N_O defect in a-In-Ga-Zn-O with a cation ratio of In:Ga:Zn = 1:4:1, O site originally coordinated by two Ga at 1.81 and 1.87 Å and one Zn at 1.94 Å; DD-PBE0 (remark: a learned potential made the glass; not checked against measurements, and a related check on crystals missed; one site in one model); reaction energy for filling the oxygen vacancy with ½N2 (charge state 0 → -1, Fermi level at the CBM, negative if favorable) -0.57 eV; reaction energy for filling the oxygen vacancy with ½N2 (charge state +2 → -1, Fermi level at the CBM, negative if favorable) -2.02 eV
the gas-phase dissociation MnS → Mn + S; B2GP-PLYP-D3(BJ)//ωB97X-D3(BJ) (remark: not checked against measurements); bond cleavage energy at 0 K 2.66 eV
a-InGaZnO4 (cooling rate 270 K/ps), Zn atom (bonded to 4 O; 2.72 Å from the defect) at interstitial H (charge -1; as a hydroxyl; nearest metals Zn at 2.6 Å, Zn at 2.7 Å, Zn at 2.8 Å, In at 2.9 Å and In at 3.3 Å); r2SCAN meta-GGA (remark: such values missed their lab check; a learned potential made the glass; metals trap two of the electrons, and in HSE06 such forms are almost never as stable as charge +1; includes a lasting rearrangement of the glass); C_Q(⁶⁷Zn) -19.9 MHz; quadrupolar asymmetry 0.77
SiOₓ glass (x = 1.5, simulated as Si44O66), reaction Si-O + HF → Si-F + H-O of one molecule with one Si-O bond, for a single 1.65 Å bond selected for its low transition-state energy, attacked Si coordinated by 3 O and 1 Si, leaving O by 2 Si, Si–O–Si angle 136°; rev-vdW-DF2 on r²SCAN+rVV10 geometries (remark: not checked against measurements; the glass is a bond-switching model); energy of the pre-reaction complex relative to the gas-phase molecule and the bare glass -0.34 eV
bare monoclinic ZrO2(-111), etch step *ZrBr + HBr(g) → *ZrBr-Br + H (on 1 O) (HBr splitting its H-Br bond; once the site has reacted with 1 HBr), 1.33 nm² cell; HSE06-D3(BJ)//r²SCAN+rVV10 (remark: not checked against measurements; a barrierless path may exist; a higher saddle may lie on the way; the saddle covers only a later part of the step); activation energy from an intermediate 0.35 eV; energy of the transition state relative to the isolated reactants -0.52 eV
SiHBr2* decomposition to SiBr2* + H* on the Si termination of C49-TiSi2(021) in the a < c < b cell setting; RPBE//rev-vdW-DF2 (remark: not checked against measurements); reaction energy at infinite separation of the adsorbed species -0.29 eV
vanadium-substituted Se site in free-standing monolayer 2H-WSe2; HSE06 hybrid DFT (remark: such values missed their lab check); (+1/0) thermodynamic transition level above the valence band edge 0.34 eV; (+1/0) thermodynamic transition level below the conduction band edge 1.73 eV; ε(+1/0) − E_vac -5.13 eV; (0/-1) thermodynamic transition level above the valence band edge 1.57 eV; (0/-1) thermodynamic transition level below the conduction band edge 0.51 eV; ε(0/-1) − E_vac -3.91 eV
adsorbate-free Si(100) with buckled Si-Si dimers in a p(2×2) arrangement, surface Si atom (bonded to 3 Si, and to I of the adsorbate; 0.5 Å below the adsorbate-free surface's top heavy atom) beside intact adsorbed SiI4, θ = 0.85 nm⁻²; HSE06 ΔSCF on r²SCAN+rVV10 geometries (remark: its lab check passed, but had no case like this; at best metastable, as a reacted form is lower); Si 2p3/2 core-electron binding energy (CEBE) from the adsorbate-free substrate's vacuum level on a scale anchored to one measured line 105.00 eV; Si 2p3/2 core-level shift with respect to the substrate line 0.71 eV
a shorted capacitor of polar (Pca21) Hf0.5Zr0.5O2 (001) between Rh(111) electrodes, 8 cation planes thick, ordered alloy, fcc Rh strained to fit the film, abrupt single-domain model, polarization counted from cubic fluorite; r²SCAN+rVV10 (remark: not checked against measurements; the electrode is strained by up to 5.4%); out-of-plane polarization change ΔP_z from cubic fluorite to the film-center structure at zero field 59.3 μC/cm2; mid-film electric displacement 60.0 μC/cm2; out-of-plane strain at the film center relative to bulk with the same in-plane lattice parameters -0.3 %
polar AbA BcB configuration of parallel bilayer MoS2, biaxially strained by -4%, stacking written from the bottom layer up, anion sites capitalized; HSE06 on r²SCAN+rVV10 geometries (remark: not checked against measurements); computed bandgap 2.11 eV
ionizing collision of an electron with a free AlOCl molecule producing AlO + Cl⁺ + 2e; CCSD(T)//ωB97X-D3(BJ) (remark: not checked against measurements); reaction threshold energy from thermochemistry at 0 K 17.30 eV
4H-SiC (P63mc), interstitial Pd, with the pure elements as reservoirs; r²SCAN with HSE06 band edges (remark: a lower state may be missing; not checked against measurements); formation energy for E_F in the middle of the band gap 7.75 eV; lowest-formation-energy charge state at midgap 0.00 e
bare Ru(0001), bis(ethylcyclopentadienyl)ruthenium adsorbed on a full inhibitor layer of hexanethiol (bound by HexSH → C6H13S* + ½ H2; 5.7 per nm²), 1.57 nm² cell, gas at 10 Pa; transition-state theory on r²SCAN+rVV10 (remark: not checked against measurements; with estimated vibrations); log10(θ) at adsorption-desorption equilibrium for the intact molecule, 250 °C, reactions ignored -11.3
the gas-phase dissociative ionization e⁻ + GeCl2(SMe2) → GeCl(SMe2) + Cl⁺ + 2 e⁻; PBE0-D3(BJ)//ωB97X-D3(BJ) (remark: not checked against measurements); reaction threshold energy from thermochemistry at 0 K 16.96 eV
amorphous In-Ga oxide (In:Ga = 3:1), Ga atom (bonded to 4 O at 1.81 to 1.91 Å) (the higher in coupling of 2 such), defect-free, quenched sample 2; r2SCAN meta-GGA (remark: such values missed their lab check; a learned potential made the glass); C_Q (e²qQ/h) of ⁷¹Ga 19.9 MHz; quadrupolar asymmetry 0.41
CHC adsorbed on Si-terminated TiSi(210) (axes b < c < a); r²SCAN+rVV10//rev-vdW-DF2 (remark: the same calculation in rev-vdW-DF2 missed its lab check); E_form using CH4 gas and H2 gas as references 3.11 eV
NH3 adsorbed on GaN(0001), with NH2 on three in four of the top Ga atoms and NH3 on the rest, coverage 0.95 per nm², intact; r²SCAN+rVV10 (remark: the slab has an unscreened polarization field); adsorbate charge state from Bader charge analysis (net charge, electron gain negative) 0.03 e; vacuum level shift ΔE_vac due to adsorption -0.59 eV
gaseous Al(O2CH)⁺, doublet, cation of: (formato)aluminium; ωB97X-D3(BJ); charge on the Al atom from Hirshfeld population analysis (HPA) 0.95 e; Hirshfeld charge on the formato ligand 0.05 e; Hirshfeld spin population ρ_spin(Al) 0.86; Hirshfeld spin population on the formato ligand 0.14
a shorted capacitor of polar (Pca21) Hf0.5Zr0.5O2 (111) between Ru(0001) electrodes, 6 cation planes thick, ordered alloy, hcp Ru strained to fit the film, abrupt single-domain model, polarization counted from cubic fluorite, with 1/2 N added for each outermost cation at its top interface, polarized away from the top interface; TASK on r²SCAN+rVV10 geometries (remark: not checked against measurements); shift in the top-electrode electron injection barrier, referenced to the stoichiometric interface 0.34 eV
dissociation step Mo(NH2)Br2(ad) → MoBr2(ad) + NH2(ad) on β-Mo2N(001) with mixed Mo/N termination; r²SCAN+rVV10//rev-vdW-DF2 (remark: this method puts whole depositions too far uphill); reaction energy at infinite separation of the adsorbed species 0.11 eV
bixbyite In2O3 (Ia-3), vacancy of O next to interstitial H, charge +1, C1 symmetry, local vibrational mode: the 2nd highest of 3; HSE06 at r²SCAN's lattice (remark: the H fills the vacancy); harmonic frequency 800 cm-1
Mo(C6H6)2* → Mo(C6H6)* + C6H6* on Mo(110) with 1.1 C6H6/nm² preadsorbed, lateral cell area: 1.75 nm²; RPBE//rev-vdW-DF2 (remark: the barrier may be too high, as the path starts above the reactants' lowest state; a lower path, on which other bonds change too, may exist; the path may rise further; any barrier to entering the layer is left out; only an estimate, as no saddle converged); transition-state level on the energy profile, with the gas-phase reactant as zero 1.84 eV
gaseous Co(SiH3)(CO)3⁺, cation of: tricarbonyl(silyl)cobalt; ωB97M-V//ωB97X-D3(BJ); spin multiplicity of the ground state 2
surface reaction CNH_ads → CN_ads + H_ads on single-crystal Ni(111); harmonic transition-state theory on RPBE//rev-vdW-DF2; log10 of the forward rate coefficient in s⁻¹ at 200 °C 1.7; log10 of the forward rate coefficient in s⁻¹ at 300 °C 3.6; log10 of the forward rate coefficient in s⁻¹ at 400 °C 5.0; 300 °C reverse rate constant per site at unit coverages, log10(k/s⁻¹) 6.3